First-principles data

Q: What does r2SCAN meta-GGA give for Pt3Al5Si (P3m1, trigonal)?
A: The energy width of the hyperbolic regime is 0.00 eV, the CIE 1976 a,b chroma is 39, the perceptual lightness L* is 91, the CIELAB red–green component is -8, the yellowness (b*) is 39 and the lowest plasma energy ħω_p over all polarisations is 5.29 eV.

Task: estimate the r2SCAN meta-GGA result for Li2CaMg2Cd5 (P4/mmm, tetragonal).
Answer: energy width of the hyperbolic regime 0.00 eV, CIE 1976 a,b chroma 7, perceptual lightness L* 93, CIELAB red–green component -2, yellowness (b*) 7 and lowest plasma energy ħω_p over all polarisations 5.70 eV

Q: What does r2SCAN meta-GGA give for NiAs-type vanadium phosphide?
A: The energy width of the hyperbolic regime is 0.00 eV, the CIE 1976 a,b chroma is 4, the perceptual lightness L* is 75, the CIELAB red–green component is 3, the yellowness (b*) is 3 and the lowest plasma energy ħω_p over all polarisations is 2.15 eV.

Q: What does r2SCAN+rVV10 give for ThZnGa (Immm, orthorhombic)?
A: The energy width of the hyperbolic regime is 0.00 eV, the CIE 1976 a,b chroma is 2, the perceptual lightness L* is 79, the CIELAB red–green component is 1, the yellowness (b*) is -1 and the lowest plasma energy ħω_p over all polarisations is 3.17 eV.

Q: What does r2SCAN meta-GGA give for Ba3CaPt (R3m, rhombohedral)?
A: The energy width of the hyperbolic regime is 0.00 eV, the CIE 1976 a,b chroma is 15, the perceptual lightness L* is 73, the CIELAB red–green component is -3, the yellowness (b*) is 15 and the lowest plasma energy ħω_p over all polarisations is 1.48 eV.

Task: estimate the r2SCAN meta-GGA result for LiCdGa (Cmcm, orthorhombic).
Answer: energy width of the hyperbolic regime 0.00 eV, CIE 1976 a,b chroma 6, perceptual lightness L* 83, CIELAB red–green component 6, yellowness (b*) 2 and lowest plasma energy ħω_p over all polarisations 6.95 eV

Task: estimate the r2SCAN meta-GGA result for PdSn (Pnma, orthorhombic).
Answer: energy width of the hyperbolic regime 0.00 eV, CIE 1976 a,b chroma 1, perceptual lightness L* 82, CIELAB red–green component 0.00, yellowness (b*) 1 and lowest plasma energy ħω_p over all polarisations 4.76 eV

Q: What does r2SCAN meta-GGA give for Ni6Ga2C (Fm-3m)?
A: The energy width of the hyperbolic regime is 0.00 eV, the CIE 1976 a,b chroma is 12, the perceptual lightness L* is 77, the CIELAB red–green component is -4, the yellowness (b*) is 11 and the lowest plasma energy ħω_p over all polarisations is 4.27 eV.

Task: estimate the r2SCAN meta-GGA result for CaScMg6B4 (P3m1).
Answer: energy width of the hyperbolic regime 0.00 eV, CIE 1976 a,b chroma 3, perceptual lightness L* 90, CIELAB red–green component 2, yellowness (b*) 2 and lowest plasma energy ħω_p over all polarisations 3.01 eV

Q: What does r2SCAN meta-GGA give for ThSb2 (P4/nmm)?
A: The energy width of the hyperbolic regime is 0.00 eV, the CIE 1976 a,b chroma is 5, the perceptual lightness L* is 73, the CIELAB red–green component is -1, the yellowness (b*) is -5 and the lowest plasma energy ħω_p over all polarisations is 2.72 eV.

Task: estimate the r2SCAN meta-GGA result for beta-tricopper antimonide.
Answer: energy width of the hyperbolic regime 0.00 eV, CIE 1976 a,b chroma 1, perceptual lightness L* 86, CIELAB red–green component -1, yellowness (b*) -1 and lowest plasma energy ħω_p over all polarisations 4.77 eV

Task: estimate the r2SCAN meta-GGA result for Zr5Ga3 (P63/mcm).
Answer: energy width of the hyperbolic regime 0.00 eV, CIE 1976 a,b chroma 13, perceptual lightness L* 80, CIELAB red–green component -3, yellowness (b*) 12 and lowest plasma energy ħω_p over all polarisations 1.90 eV

Q: What does r2SCAN meta-GGA give for YPd2Ge2 (I4/mmm, tetragonal)?
A: The energy width of the hyperbolic regime is 0.00 eV, the CIE 1976 a,b chroma is 10, the perceptual lightness L* is 73, the CIELAB red–green component is 6, the yellowness (b*) is 7 and the lowest plasma energy ħω_p over all polarisations is 4.63 eV.

Q: What does r2SCAN meta-GGA give for yttrium monotelluride (P63/mmc, hexagonal)?
A: The energy width of the hyperbolic regime is 0.00 eV, the CIE 1976 a,b chroma is 39, the perceptual lightness L* is 69, the CIELAB red–green component is 11, the yellowness (b*) is 37 and the lowest plasma energy ħω_p over all polarisations is 1.93 eV.

Q: What does r2SCAN+rVV10 give for BiThTe (P4/nmm, tetragonal)?
A: The energy width of the hyperbolic regime is 0.85 eV, the CIE 1976 a,b chroma is 8, the perceptual lightness L* is 68, the CIELAB red–green component is -2, the yellowness (b*) is -7 and the lowest plasma energy ħω_p over all polarisations is 1.29 eV.

Task: estimate the r2SCAN meta-GGA result for Na5Li2Hg (Pmma, orthorhombic).
Answer: energy width of the hyperbolic regime 0.00 eV, CIE 1976 a,b chroma 5, perceptual lightness L* 91, CIELAB red–green component 2, yellowness (b*) 4 and lowest plasma energy ħω_p over all polarisations 4.03 eV